Task: estimate the MACE-MPA-0 (machine-learned potential) result for LiMg3Ge8 (R-3m, #166).
Answer: GH 21.69 GPa, Hill Young's modulus EH 56.94 GPa, C11 84.93 GPa, C12 32.22 GPa, C13 36.53 GPa and C33 75.01 GPa